First-principles data

We ran LAK + Boltzmann transport with a constant mean free path on AuTl2 (I4/mcm) (r2SCAN structure) (remark: the same calculation in r2SCAN missed its lab check) and found that its ordinary weak-field Hall coefficient at 295 K (negative if electron-like) (field along a) is -3.17 ×10⁻¹⁰ m³/C, its ordinary weak-field Hall coefficient at 295 K (negative if electron-like) (field along c) is -0.922 ×10⁻¹⁰ m³/C and its ordinary weak-field Hall coefficient at 295 K (negative if electron-like) (averaged over directions) is -2.42 ×10⁻¹⁰ m³/C.

When La3Ni4Si4 (No. 71) (structure optimized with r2SCAN, axes chosen so that c > b > a) is calculated with HSE06 + Boltzmann transport with a constant mean free path (remark: the same calculation in r2SCAN missed its lab check; a component's sign depends on the scattering that is assumed), the ordinary weak-field Hall coefficient at 295 K (negative if electron-like) (field along a) is 2.05 ×10⁻¹⁰ m³/C, the ordinary weak-field Hall coefficient at 295 K (negative if electron-like) (field along b) is 4.30 ×10⁻¹⁰ m³/C, the ordinary weak-field Hall coefficient at 295 K (negative if electron-like) (field along c) is 0.790 ×10⁻¹⁰ m³/C and the ordinary weak-field Hall coefficient at 295 K (negative if electron-like) (averaged over directions) is 2.38 ×10⁻¹⁰ m³/C.

When Li7Sn2 (No. 65) (crystal structure from r2SCAN, cell edges c, a, b in order of increasing length) is calculated with PBEsol + Boltzmann transport with a constant mean free path (remark: the same calculation in r2SCAN missed its lab check; a component's sign depends on the scattering that is assumed; so anisotropic that a polycrystal's value can lie far from the mean), the ordinary weak-field Hall coefficient at 295 K (negative if electron-like) (field along a) is 3.61 ×10⁻¹⁰ m³/C, the ordinary weak-field Hall coefficient at 295 K (negative if electron-like) (field along b) is -2.92 ×10⁻¹⁰ m³/C, the ordinary weak-field Hall coefficient at 295 K (negative if electron-like) (field along c) is -8.26 ×10⁻¹⁰ m³/C and the ordinary weak-field Hall coefficient at 295 K (negative if electron-like) (averaged over directions) is -2.52 ×10⁻¹⁰ m³/C.

When Hf2Ag (No. 139) (relaxed using the r2SCAN functional) is calculated with LAK + Boltzmann transport with a constant relaxation time (remark: the same calculation in r2SCAN missed its lab check on Hall coefficients for a constant mean free path), the ordinary weak-field Hall coefficient at 295 K (negative if electron-like) (field along a) is 7.68 ×10⁻¹⁰ m³/C, the ordinary weak-field Hall coefficient at 295 K (negative if electron-like) (field along c) is 2.32 ×10⁻¹⁰ m³/C and the ordinary weak-field Hall coefficient at 295 K (negative if electron-like) (averaged over directions) is 5.90 ×10⁻¹⁰ m³/C.